Relaxed structures from a DFT study of interstitial O near the interface of amorphous Al2O3 on bixbyite In2O3(001)

They can include metastable forms and reference structures, such as a clean host or a free molecule. Learned potentials proposed many of the starting structures, and made any amorphous part.

A periodic cell (Al44In48O139, charge -2), relaxed in HSE06:
231
Lattice="10.1571 0 0 0 10.1571 0 0 0 26.5713" pbc="T T T"
O 9.695 3.305 0.004
O 8.774 6.446 0.001
O 6.642 4.198 0.107
O 2.019 4.588 0.336
O 3.673 9.483 0.483
In 0.082 5.095 0.981
In 2.611 7.77 1.009
In 7.394 7.976 1.03
In 5.348 0.457 1.149
In 7.955 2.794 1.105
In 0.209 9.964 1.128
In 2.748 2.797 1.218
In 5.331 5.437 1.223
O 9.3 1.335 2.149
O 4.239 4.038 2.24
O 1.144 6.458 2.2
O 3.949 6.773 2.362
O 6.193 9.154 2.44
O 6.522 1.754 2.542
O 8.807 4.218 2.489
O 6.75 6.404 2.505
O 8.988 8.745 2.492
O 1.629 9.197 2.47
O 3.666 1.339 2.572
O 1.449 3.599 2.73
In 2.635 5.244 3.309
In 7.772 0.158 3.378
In 0.391 7.805 3.646
In 4.938 2.652 3.712
In 9.993 2.728 3.678
In 5.471 7.724 3.722
In 2.664 0.17 3.988
In 7.774 5.272 4.004
O 6.438 3.688 4.811
O 9.076 6.831 4.836
O 3.978 8.726 4.81
O 8.737 1.308 4.893
O 1.334 1.707 4.865
O 3.659 4.144 4.918
O 1.703 6.362 4.898
O 6.808 9.236 5.006
O 1.227 9.121 5.233
O 4.104 1.347 5.302
O 9.183 4.064 5.265
O 6.31 6.439 5.266
In 0.136 0.511 6.221
In 2.683 2.715 6.208
In 7.766 2.718 6.217
In 5.203 4.893 6.222
In 0.144 5.599 6.21
In 2.64 7.782 6.213
In 7.736 7.794 6.243
In 5.215 9.975 6.234
O 6.332 1.38 7.211
O 1.258 4.059 7.212
O 4.082 6.439 7.21
O 9.181 9.137 7.215
O 1.707 1.298 7.603
O 6.78 4.134 7.564
O 8.722 6.374 7.577
O 3.623 9.202 7.571
O 9.101 1.744 7.655
O 4.01 3.669 7.689
O 1.321 6.82 7.668
O 6.396 8.763 7.698
In 7.745 0.181 8.407
In 2.67 5.248 8.425
In 0.49 2.714 8.753
In 5.56 2.71 8.77
In 4.839 7.793 8.756
In 9.937 7.793 8.765
In 2.662 0.172 9.108
In 7.753 5.252 9.09
O 4.007 1.735 9.94
O 9.105 3.673 9.874
O 6.393 6.818 9.851
O 1.312 8.766 9.901
O 6.78 1.292 9.956
O 1.698 4.136 9.987
O 3.613 6.388 9.973
O 8.709 9.222 9.95
O 6.356 4.069 10.307
O 9.175 6.441 10.342
O 4.065 9.159 10.335
O 1.238 1.371 10.366
In 5.183 0.538 11.322
In 2.665 2.689 11.34
In 7.766 2.718 11.277
In 0.123 4.884 11.297
In 5.23 5.609 11.277
In 2.667 7.827 11.304
In 7.708 7.798 11.274
In 0.104 10.003 11.302
O 4.118 4.043 12.166
O 6.275 9.144 12.227
O 9.157 1.375 12.377
O 1.218 6.431 12.353
O 6.404 1.817 12.638
O 8.735 4.124 12.632
O 6.78 6.373 12.605
O 9.079 8.777 12.636
O 1.336 3.654 12.743
O 4.011 6.874 12.687
O 1.665 9.193 12.659
O 3.601 1.311 12.845
In 7.658 0.129 13.427
In 2.717 5.272 13.383
In 0.376 7.753 13.793
In 4.899 2.728 13.857
In 9.977 2.728 13.908
In 5.505 7.739 13.93
In 7.848 5.305 14.145
In 2.543 0.06 14.284
O 3.782 4.223 14.8
O 8.899 6.977 14.845
O 6.976 8.942 14.869
O 4.154 9.045 14.971
O 1.035 1.409 15.071
O 6.694 3.561 15.081
O 8.653 1.116 15.191
O 5.774 1.234 15.198
O 6.086 6.122 15.243
O 2.141 6.28 15.248
O 9.319 4.152 15.313
O 1.079 8.912 15.417
Al 7.226 1.989 15.781
Al 7.996 8.061 15.942
Al 4.759 0.123 16.085
Al 10.124 0.167 16.087
O 3.312 1.139 16.241
Al 6.026 4.728 16.268
Al 3.038 4.905 16.281
O 1.574 3.852 16.389
Al 1.895 2.078 16.726
Al 0.024 4.742 16.713
Al 1.654 7.248 16.692
O 9.129 9.052 16.908
O 4.615 4.078 17.107
O 0.084 6.47 17.171
O 7.07 7.582 17.346
O 7.47 4.858 17.381
O 0.615 1.064 17.528
O 7.277 2.044 17.537
O 2.83 6.09 17.637
O 5.575 9.867 17.56
O 1.441 8.471 18.012
O 9.748 3.904 18.299
O 2.425 2.775 18.442
Al 7.984 3.435 18.414
Al 7.599 6.303 18.4
Al 9.842 8.15 18.368
Al 4.151 3.185 18.555
Al 5.844 8.273 18.571
Al 6.476 0.794 18.721
O 4.12 7.991 18.94
Al 0.737 0.711 19.284
O 4.956 1.768 19.321
Al 2.582 8.702 19.35
Al 1.082 3.586 19.354
Al 3.335 6.204 19.407
O 6.189 6.573 19.352
O 8.9 6.956 19.441
O 4.259 4.55 19.641
O 6.803 9.385 19.593
O 9.717 9.544 19.589
O 2.429 0.255 19.742
O 6.902 3.9 19.683
O 7.676 1.433 19.999
O 0.289 2.203 20.173
O 1.854 4.885 20.226
O 2.089 7.31 20.282
Al 5.944 5.328 20.586
Al 8.223 9.843 20.675
Al 3.93 1.004 20.776
Al 6.527 2.583 20.918
O 4.297 6.285 21.169
Al 8.588 6.797 21.273
Al 3.719 4.21 21.405
O 3.104 2.468 21.493
Al 9.337 2.277 21.645
O 5.537 1.254 21.694
O 5.47 3.96 21.743
O 7.332 5.676 21.675
Al 1.682 6.151 21.652
O 7.915 8.378 21.802
O 3.725 9.512 21.752
O 9.21 0.541 21.994
O 10.068 6.108 22.003
O 7.814 2.99 22.064
Al 4.011 7.727 22.196
O 0.21 3.398 22.555
O 2.555 4.665 22.658
O 2.411 7.357 22.83
Al 1.888 2.857 22.871
O 1.508 0.978 22.968
Al 6.956 4.257 23.087
Al 2.941 10.143 23.218
Al 5.738 1.225 23.45
Al 9.984 4.965 23.432
O 5.249 7.785 23.441
Al 6.951 8.363 23.382
Al 10.135 0.11 23.469
O 6.951 10.115 23.87
O 6.114 2.819 24.043
O 0.152 8.583 23.958
O 4.125 0.917 24.119
O 6.165 5.469 24.1
O 8.443 4.725 24.168
O 0.936 5.799 24.54
O 7.956 7.474 24.506
Al 1.783 7.654 24.543
O 1.758 3.149 24.645
O 2.549 9.312 24.664
O 9.494 1.144 24.755
Al 4.867 6.298 24.903
Al 2.45 4.863 25.215
Al 7.482 5.832 25.307
O 3.181 6.701 25.342
Al 9.486 7.866 25.443
Al 0.473 2.265 25.548
O 4.255 4.5 25.458
Al 7.652 0.255 25.551
Al 5.513 3.133 25.68
Al 3.221 0.446 25.779
O 6.927 1.701 26.257
O 5.982 6.701 26.28
O 0.974 7.907 26.273
O 8.922 9.337 26.333
O 6.457 9.395 26.411
O 1.591 1.201 26.547
O 4.259 1.943 26.471

A periodic cell (Al44In48O139, charge -2), relaxed in HSE06:
231
Lattice="10.1571 0 0 0 10.1571 0 0 0 26.5713" pbc="T T T"
O 9.56 3.274 0.002
O 6.387 3.931 0.184
O 1.88 4.36 0.237
O 3.907 9.464 0.323
In 2.76 7.777 0.96
In 7.854 2.637 1.094
In 0.256 9.85 1.086
In 0.105 4.936 1.249
In 5.342 0.456 1.266
In 2.723 2.758 1.291
In 5.381 5.437 1.267
In 7.962 7.547 1.454
O 1.596 6.415 2.042
O 9.356 1.245 2.057
O 6.456 9.005 2.135
O 4.214 4.018 2.241
O 4.138 6.835 2.361
O 1.768 9.158 2.399
O 9.296 6.244 2.528
O 3.683 1.306 2.565
O 6.471 1.634 2.639
O 8.598 3.789 2.614
O 6.708 6.262 2.601
O 9.194 8.845 2.606
O 1.378 3.653 2.725
In 7.854 0.138 3.347
In 2.768 5.252 3.332
In 0.489 7.592 3.55
In 9.987 2.624 3.686
In 5.575 7.758 3.685
In 4.968 2.662 3.765
In 2.67 0.116 3.993
In 7.984 5.286 3.987
O 4.047 8.724 4.787
O 8.773 1.257 4.912
O 1.374 1.692 4.851
O 6.468 3.674 4.854
O 3.705 4.132 4.929
O 1.766 6.328 4.887
O 6.809 9.215 4.9
O 9.192 6.91 5.039
O 1.293 9.098 5.22
O 4.117 1.336 5.294
O 9.257 4.059 5.306
O 6.391 6.454 5.282
In 0.185 0.467 6.215
In 2.713 2.708 6.214
In 7.811 2.725 6.214
In 5.287 4.91 6.215
In 2.684 7.775 6.195
In 5.252 9.974 6.208
In 0.185 5.608 6.264
In 7.769 7.797 6.264
O 6.367 1.369 7.201
O 1.308 4.055 7.232
O 4.127 6.436 7.206
O 9.213 9.149 7.249
O 1.738 1.291 7.6
O 6.824 4.124 7.594
O 3.662 9.201 7.565
O 9.139 1.747 7.654
O 4.052 3.669 7.683
O 8.755 6.376 7.663
O 1.376 6.824 7.686
O 6.429 8.777 7.672
In 7.784 0.193 8.406
In 2.72 5.243 8.424
In 4.874 7.796 8.74
In 0.518 2.713 8.751
In 5.595 2.71 8.758
In 9.967 7.787 8.782
In 2.693 0.169 9.099
In 7.779 5.249 9.12
O 4.035 1.739 9.94
O 9.139 3.668 9.893
O 6.414 6.832 9.861
O 1.337 8.771 9.91
O 6.807 1.296 9.957
O 1.73 4.14 9.997
O 3.645 6.391 9.976
O 8.729 9.23 9.968
O 6.378 4.071 10.328
O 4.092 9.16 10.332
O 1.265 1.371 10.367
O 9.201 6.449 10.394
In 5.209 0.542 11.312
In 2.688 2.693 11.334
In 7.789 2.72 11.281
In 0.152 4.883 11.303
In 5.251 5.617 11.275
In 2.692 7.829 11.296
In 7.731 7.805 11.279
In 0.125 10.009 11.301
O 4.14 4.048 12.176
O 6.291 9.149 12.233
O 9.18 1.379 12.385
O 1.245 6.434 12.358
O 6.425 1.818 12.643
O 8.755 4.126 12.645
O 6.794 6.382 12.613
O 4.028 6.882 12.69
O 9.097 8.789 12.653
O 1.68 9.192 12.665
O 3.619 1.317 12.848
O 1.363 3.655 12.756
In 7.677 0.135 13.424
In 2.74 5.278 13.379
In 4.914 2.738 13.846
In 0.39 7.75 13.787
In 9.991 2.739 13.905
In 5.518 7.754 13.92
In 7.86 5.314 14.143
In 2.558 0.067 14.272
O 3.815 4.25 14.812
O 8.908 6.984 14.853
O 6.979 8.962 14.875
O 4.159 9.052 14.976
O 1.044 1.406 15.066
O 6.702 3.573 15.082
O 8.662 1.123 15.2
O 5.779 1.252 15.207
O 6.099 6.146 15.247
O 2.131 6.28 15.245
O 9.323 4.157 15.323
O 1.095 8.9 15.432
Al 7.236 2.001 15.779
Al 7.993 8.068 15.938
Al 4.763 0.136 16.08
Al 10.128 0.169 16.079
O 3.32 1.153 16.245
Al 6.008 4.74 16.249
Al 3.038 4.924 16.278
O 1.581 3.861 16.397
Al 1.899 2.083 16.713
Al 0.034 4.764 16.707
Al 1.654 7.285 16.666
O 9.131 9.056 16.907
O 4.614 4.088 17.118
O 0.093 6.491 17.177
O 7.056 7.606 17.346
O 7.445 4.877 17.382
O 0.619 1.069 17.515
O 7.282 2.054 17.543
O 2.833 6.115 17.627
O 5.556 9.889 17.57
O 1.445 8.483 18.02
O 9.736 3.923 18.289
O 2.427 2.772 18.443
Al 7.972 3.467 18.398
Al 7.579 6.323 18.392
Al 9.847 8.142 18.354
Al 4.148 3.19 18.555
Al 5.832 8.288 18.567
Al 6.484 0.808 18.709
O 4.119 7.997 18.96
Al 0.743 0.71 19.259
Al 1.071 3.593 19.328
O 4.982 1.796 19.36
Al 3.292 6.193 19.403
O 6.182 6.585 19.364
O 8.887 6.961 19.43
Al 2.585 8.715 19.351
O 4.254 4.551 19.648
O 6.804 9.404 19.575
O 9.723 9.546 19.584
O 2.436 0.27 19.734
O 6.898 3.893 19.693
O 7.691 1.44 20.022
O 0.278 2.198 20.142
O 1.831 4.927 20.164
O 2.094 7.341 20.312
Al 5.926 5.32 20.577
Al 8.225 9.841 20.646
Al 3.915 1.009 20.777
Al 6.477 2.567 20.909
O 4.266 6.26 21.185
Al 8.557 6.796 21.25
Al 3.701 4.232 21.41
O 3.086 2.482 21.478
Al 9.255 2.27 21.559
Al 1.651 6.166 21.648
O 5.523 1.231 21.726
O 7.307 5.674 21.671
O 3.7 9.514 21.744
O 5.445 3.943 21.761
O 7.883 8.39 21.757
O 9.176 0.543 21.999
O 10.04 6.125 21.984
O 7.745 2.946 22.09
Al 3.966 7.726 22.172
O 0.131 3.405 22.464
O 2.465 4.672 22.6
Al 1.805 2.861 22.788
O 1.492 0.974 22.915
O 2.39 7.359 22.861
Al 6.926 4.238 23.084
Al 2.928 10.151 23.206
Al 6.908 8.361 23.303
Al 0.002 0.106 23.416
Al 9.944 4.963 23.398
O 5.212 7.804 23.412
Al 5.733 1.21 23.481
O 0.111 8.6 23.95
O 6.921 10.07 23.96
O 4.108 0.928 24.104
O 8.396 4.732 24.122
O 6.095 5.439 24.074
O 6.139 2.761 24.154
O 7.931 7.477 24.372
O 1.626 3.149 24.547
O 0.885 5.844 24.513
Al 1.744 7.7 24.57
O 2.508 9.353 24.661
O 9.495 1.095 24.782
Al 4.788 6.275 24.897
O 4.072 4.529 25.23
Al 2.292 4.841 25.181
Al 7.446 5.929 25.188
Al 7.949 0.33 25.401
O 3.122 6.77 25.441
Al 9.418 7.832 25.41
Al 0.475 2.307 25.621
Al 5.232 3.227 25.601
Al 3.236 0.486 25.76
O 5.963 6.641 26.223
O 0.892 8.059 26.307
O 4.204 1.97 26.443
O 8.755 6.388 26.41
O 8.667 9.184 26.361
O 6.912 1.148 26.492
O 1.602 1.182 26.523

A periodic cell (Al44In48O139, charge +2), relaxed in HSE06:
231
Lattice="10.1571 0 0 0 10.1571 0 0 0 26.5713" pbc="T T T"
O 8.826 6.404 0.002
O 9.725 3.151 0.06
O 2.193 4.504 0.095
O 3.91 9.339 0.339
O 6.281 3.843 0.695
In 0.277 4.883 1.049
In 2.589 7.786 1.054
In 0.241 9.838 1.109
In 2.808 2.797 1.186
In 5.25 0.495 1.345
In 8.051 2.614 1.28
In 5.223 5.574 1.321
In 7.722 7.749 1.274
O 1.224 6.414 2.144
O 6.353 9.072 2.144
O 9.377 1.21 2.168
O 4.195 4.064 2.272
O 3.969 6.853 2.396
O 8.837 4.154 2.499
O 6.781 6.345 2.526
O 9.133 8.68 2.525
O 1.723 9.175 2.456
O 3.681 1.338 2.561
O 6.539 1.666 2.636
O 1.417 3.629 2.594
In 7.865 0.121 3.423
In 2.666 5.215 3.393
In 0.514 7.753 3.721
In 5.552 7.779 3.744
In 4.953 2.688 3.793
In 10.059 2.716 3.755
In 2.691 0.174 4.051
In 7.824 5.225 4.074
O 6.484 3.684 4.821
O 9.119 6.813 4.814
O 4.027 8.745 4.782
O 8.799 1.304 4.893
O 1.401 1.732 4.859
O 3.693 4.134 4.936
O 1.745 6.366 4.896
O 6.813 9.189 4.883
O 6.354 6.437 5.243
O 1.283 9.13 5.233
O 4.135 1.348 5.286
O 9.245 4.052 5.275
In 0.188 0.512 6.273
In 2.731 2.714 6.287
In 7.809 2.716 6.268
In 5.254 4.914 6.278
In 0.174 5.597 6.277
In 2.699 7.794 6.262
In 7.78 7.781 6.259
In 5.249 9.989 6.26
O 6.371 1.383 7.19
O 1.303 4.064 7.227
O 4.123 6.457 7.208
O 9.206 9.133 7.186
O 1.746 1.298 7.601
O 6.83 4.146 7.565
O 8.757 6.373 7.571
O 6.43 8.769 7.636
O 3.665 9.228 7.562
O 9.15 1.744 7.657
O 4.062 3.688 7.694
O 1.357 6.833 7.659
In 7.779 0.186 8.427
In 2.709 5.263 8.467
In 0.521 2.727 8.797
In 5.601 2.725 8.808
In 4.885 7.816 8.782
In 9.975 7.806 8.792
In 2.699 0.189 9.139
In 7.791 5.268 9.123
O 6.438 6.845 9.84
O 6.817 1.313 9.941
O 4.035 1.76 9.946
O 9.137 3.694 9.883
O 1.35 8.786 9.896
O 8.748 9.232 9.94
O 1.729 4.152 10.002
O 3.658 6.412 9.975
O 6.387 4.092 10.315
O 9.216 6.458 10.338
O 4.103 9.178 10.326
O 1.273 1.39 10.366
In 5.213 0.56 11.331
In 7.81 2.743 11.294
In 0.163 4.912 11.326
In 5.271 5.636 11.298
In 7.742 7.816 11.289
In 2.695 7.85 11.316
In 0.134 10.027 11.315
In 2.692 2.713 11.367
O 4.145 4.075 12.191
O 6.305 9.166 12.217
O 9.197 1.404 12.381
O 1.256 6.462 12.355
O 6.435 1.838 12.619
O 6.819 6.392 12.602
O 9.105 8.799 12.639
O 8.784 4.151 12.653
O 4.041 6.91 12.688
O 1.685 9.222 12.663
O 1.391 3.69 12.786
O 3.626 1.352 12.855
In 7.69 0.163 13.418
In 2.759 5.315 13.409
In 4.94 2.785 13.825
In 0.396 7.77 13.795
In 10.005 2.764 13.928
In 5.518 7.794 13.917
In 7.893 5.341 14.161
In 2.546 0.105 14.274
O 3.975 4.407 14.854
O 8.933 7.005 14.882
O 6.973 9.003 14.858
O 6.721 3.614 15.032
O 4.155 9.114 14.98
O 1.055 1.436 15.096
O 8.672 1.15 15.193
O 5.791 1.32 15.183
O 6.16 6.225 15.25
O 2.097 6.293 15.255
O 9.353 4.173 15.369
O 1.101 8.924 15.438
Al 7.258 2.054 15.764
Al 7.957 8.079 15.917
Al 4.758 0.227 16.047
Al 10.115 0.188 16.09
Al 5.917 4.756 16.148
O 3.33 1.228 16.295
Al 3.074 4.994 16.302
O 1.638 3.913 16.446
Al 1.68 7.361 16.648
Al 1.885 2.117 16.747
Al 0.075 4.8 16.742
O 9.098 9.06 16.9
O 4.607 4.115 17.163
O 0.154 6.523 17.249
O 7.389 4.895 17.33
O 6.992 7.661 17.342
O 0.589 1.099 17.535
O 7.314 2.109 17.537
O 5.601 10.009 17.519
O 3.011 6.267 17.594
O 1.397 8.559 17.997
Al 7.374 6.311 18.346
Al 9.797 8.103 18.308
Al 7.97 3.546 18.367
O 9.752 3.977 18.353
O 2.387 2.792 18.524
Al 5.826 8.462 18.453
Al 4.107 3.221 18.572
Al 6.524 0.876 18.676
O 4.158 8.227 18.965
O 5.876 6.486 19.228
Al 0.7 0.687 19.259
Al 3.783 6.412 19.271
Al 2.538 8.736 19.293
O 4.994 1.85 19.384
Al 1.042 3.564 19.437
O 8.688 6.929 19.405
O 6.801 9.431 19.553
O 9.7 9.492 19.611
O 6.883 3.945 19.689
O 4.15 4.568 19.701
O 2.394 0.26 19.78
O 7.69 1.448 20.021
O 2.177 7.238 20.133
O 0.241 2.154 20.196
O 1.747 4.685 20.618
Al 5.831 5.257 20.58
Al 8.198 9.848 20.622
Al 3.88 0.997 20.741
Al 6.434 2.546 20.842
O 4.322 6.298 21.209
Al 8.403 6.777 21.195
Al 1.483 6.275 21.424
O 3.039 2.403 21.531
Al 3.547 4.208 21.453
Al 9.228 2.263 21.573
O 5.509 1.163 21.68
O 5.372 3.879 21.754
O 7.106 5.744 21.762
O 7.844 8.383 21.776
O 3.692 9.457 21.776
O 9.908 6.134 21.914
O 9.099 0.534 22.031
O 7.727 3.003 22.013
Al 3.911 7.699 22.155
O 0.108 3.359 22.6
O 2.277 7.275 22.736
Al 1.816 2.781 22.874
O 1.447 0.899 22.982
Al 6.774 4.128 23.03
O 2.71 4.46 23.026
Al 2.901 10.112 23.195
Al 9.8 4.964 23.321
Al 6.958 8.316 23.319
Al 10.1 0.053 23.39
Al 5.686 1.103 23.4
O 5.224 7.752 23.461
O 8.186 4.805 24.038
O 0.053 8.551 23.97
O 6.876 9.996 24.005
O 4.101 0.839 24.13
O 6.246 2.598 24.074
O 5.454 5.1 24.215
O 0.764 5.783 24.475
O 7.85 7.374 24.491
Al 1.694 7.588 24.468
O 2.562 9.185 24.611
O 1.694 2.986 24.654
O 9.472 1.033 24.792
Al 2.344 4.769 24.862
Al 4.832 6.683 24.852
O 4.653 4.334 25.18
O 3.13 6.57 25.215
Al 7.894 0.403 25.371
Al 7.533 5.803 25.399
Al 9.405 7.829 25.432
Al 0.515 2.137 25.598
Al 3.252 0.344 25.741
Al 5.7 2.831 25.734
O 7.151 4.105 26.113
O 5.997 6.643 26.231
O 0.897 8.027 26.306
O 6.9 1.401 26.415
O 8.578 9.215 26.36
O 1.631 1.037 26.534
O 4.29 1.866 26.46

A periodic cell (Al44In48O138), relaxed in r2SCAN:
230
Lattice="10.1571 0 0 0 10.1571 0 0 0 26.5713" pbc="T T T"
O 8.753 6.419 0.01
O 9.711 3.268 0.066
O 6.692 4.29 0.085
O 2.119 4.715 0.253
O 3.681 9.287 0.46
In 4.856 5.293 0.773
In 7.432 8.056 0.796
In 0.162 5.095 0.898
In 2.78 2.779 1.061
In 2.534 7.692 1.062
In 0.204 9.937 1.148
In 5.27 0.319 1.24
In 7.937 2.827 1.164
O 9.266 1.307 2.155
O 4.235 3.951 2.219
O 1.164 6.416 2.225
O 4.024 6.66 2.334
O 6.243 8.851 2.348
O 3.643 1.253 2.55
O 8.733 4.287 2.505
O 8.983 8.671 2.463
O 1.614 9.141 2.484
O 6.496 1.603 2.551
O 1.401 3.56 2.591
In 2.626 5.142 3.32
In 7.782 0.065 3.381
In 4.913 2.575 3.7
In 10.015 2.669 3.667
In 5.313 7.726 3.75
In 0.381 7.753 3.674
In 2.608 0.158 4.002
In 7.832 5.102 4.161
O 6.437 3.575 4.822
O 9.042 6.765 4.825
O 3.892 8.721 4.817
O 8.726 1.235 4.894
O 1.324 1.692 4.863
O 3.647 4.077 4.896
O 1.692 6.311 4.901
O 6.285 6.332 4.993
O 6.718 9.167 4.953
O 1.182 9.082 5.242
O 4.082 1.309 5.301
O 9.233 3.963 5.305
In 2.677 2.672 6.243
In 5.186 4.832 6.207
In 2.603 7.752 6.249
In 7.73 7.779 6.22
In 0.126 0.479 6.253
In 7.759 2.626 6.26
In 0.157 5.554 6.256
In 5.178 9.956 6.267
O 6.309 1.336 7.231
O 1.268 4.023 7.228
O 4.117 6.416 7.16
O 9.154 9.096 7.205
O 6.782 4.124 7.531
O 8.696 6.345 7.539
O 1.7 1.26 7.601
O 3.604 9.17 7.577
O 9.096 1.699 7.682
O 4.015 3.641 7.682
O 1.317 6.784 7.69
O 6.386 8.709 7.654
In 7.726 0.139 8.442
In 2.687 5.216 8.449
In 0.486 2.688 8.786
In 5.558 2.697 8.801
In 4.84 7.769 8.773
In 9.928 7.776 8.786
In 2.661 0.158 9.133
In 7.745 5.242 9.095
O 3.997 1.732 9.944
O 9.1 3.668 9.87
O 6.405 6.819 9.857
O 1.31 8.754 9.898
O 6.779 1.279 9.965
O 1.701 4.121 9.998
O 3.622 6.375 9.965
O 8.708 9.204 9.962
O 6.353 4.064 10.304
O 9.173 6.429 10.33
O 4.077 9.149 10.334
O 1.238 1.361 10.375
In 5.175 0.537 11.349
In 7.779 2.719 11.292
In 0.127 4.884 11.312
In 5.245 5.614 11.303
In 2.668 7.825 11.313
In 7.716 7.791 11.308
In 0.108 9.996 11.329
In 2.663 2.684 11.366
O 4.123 4.048 12.173
O 6.272 9.142 12.241
O 1.221 6.442 12.334
O 9.172 1.384 12.381
O 6.408 1.833 12.635
O 6.793 6.371 12.628
O 8.743 4.135 12.655
O 4.02 6.888 12.69
O 9.09 8.77 12.662
O 1.681 9.205 12.668
O 1.346 3.665 12.766
O 3.61 1.328 12.857
In 7.665 0.153 13.433
In 2.714 5.288 13.391
In 0.41 7.747 13.825
In 4.918 2.778 13.856
In 9.974 2.756 13.943
In 5.492 7.77 13.954
In 7.874 5.334 14.181
In 2.536 0.103 14.295
O 3.845 4.314 14.82
O 8.922 7.005 14.896
O 6.968 8.987 14.876
O 4.142 9.091 15.014
O 1.059 1.466 15.104
O 6.714 3.607 15.073
O 8.671 1.162 15.192
O 5.787 1.29 15.184
O 2.106 6.343 15.224
O 6.096 6.18 15.275
O 9.356 4.199 15.371
O 1.096 8.963 15.432
Al 7.244 2.037 15.785
Al 7.998 8.115 15.938
Al 4.755 0.21 16.082
Al 10.132 0.225 16.106
O 3.326 1.225 16.306
Al 6.018 4.757 16.262
Al 3.086 4.995 16.291
O 1.628 3.944 16.438
Al 1.71 7.367 16.663
Al 1.897 2.158 16.773
Al 0.069 4.815 16.767
O 9.124 9.104 16.909
O 4.626 4.124 17.147
O 0.169 6.547 17.235
O 7.062 7.651 17.343
O 7.483 4.896 17.364
O 0.589 1.149 17.548
O 7.316 2.118 17.54
O 5.646 9.983 17.517
O 3.017 6.269 17.58
O 1.433 8.593 17.971
Al 9.838 8.158 18.333
Al 8.018 3.506 18.433
O 9.787 4.003 18.385
Al 7.484 6.327 18.379
O 2.4 2.857 18.522
Al 5.875 8.43 18.486
Al 4.13 3.256 18.593
Al 6.503 0.889 18.709
O 4.173 8.238 18.93
O 5.96 6.534 19.204
Al 0.71 0.756 19.29
O 4.963 1.835 19.325
Al 3.761 6.44 19.296
Al 2.565 8.789 19.285
O 8.787 6.982 19.419
Al 1.087 3.621 19.499
O 6.824 9.449 19.577
O 9.725 9.55 19.601
O 2.405 0.314 19.744
O 6.888 3.973 19.681
O 4.173 4.617 19.701
O 7.688 1.502 19.998
O 2.161 7.273 20.088
O 0.259 2.219 20.222
Al 5.884 5.339 20.59
Al 3.915 1.033 20.747
O 1.816 4.741 20.666
Al 8.232 9.911 20.652
Al 6.519 2.629 20.912
O 4.402 6.423 21.15
Al 8.505 6.843 21.231
Al 1.532 6.344 21.44
O 3.059 2.423 21.513
Al 3.614 4.191 21.5
O 5.539 1.26 21.666
Al 9.337 2.332 21.692
O 5.433 3.979 21.745
O 7.229 5.775 21.689
O 3.691 9.525 21.725
O 7.927 8.441 21.781
O 9.181 0.587 22.014
O 9.985 6.169 21.952
O 7.813 3.083 22.055
Al 4.006 7.788 22.15
O 0.252 3.399 22.643
O 2.385 7.296 22.71
O 1.476 0.939 23.039
Al 1.934 2.787 22.999
Al 6.858 4.298 23.088
O 2.896 4.387 23.115
Al 2.921 10.126 23.201
Al 7.035 8.451 23.345
Al 5.713 1.226 23.41
Al 9.936 4.983 23.392
O 5.284 7.943 23.41
Al 10.097 0.091 23.457
O 6.988 0.018 23.844
O 0.145 8.561 23.923
O 6.105 2.809 24.023
O 4.11 0.884 24.101
O 8.383 4.755 24.149
O 6.039 5.476 24.19
O 0.945 5.775 24.454
Al 1.812 7.52 24.48
O 7.894 7.479 24.536
O 2.627 9.167 24.604
O 9.427 1.099 24.785
O 1.73 3.016 24.78
Al 5.023 6.762 24.756
Al 2.598 4.727 24.998
O 3.323 6.559 25.151
Al 7.427 5.706 25.392
Al 9.503 7.817 25.382
Al 7.723 0.361 25.498
Al 0.433 2.181 25.602
Al 5.625 2.971 25.714
O 4.233 4.125 25.722
Al 3.26 0.3 25.763
O 7.013 1.807 26.224
O 0.999 7.77 26.206
O 5.954 6.791 26.337
O 8.936 9.296 26.307
O 6.447 9.546 26.346
O 4.311 1.709 26.493
O 1.577 1.072 26.554
